Calculated properties

compound & symmetry & case & functional & direction-averaged hole mass m_h (harmonic mean) [m0] & strain energy E_s [meV/atom] & shear stress [GPa] \\
\hline
AgAlS2 & P3m1 & +3% shear strain between [1-100] and [0001] & LDA & 0.683 & 1.018 & 0.633 \\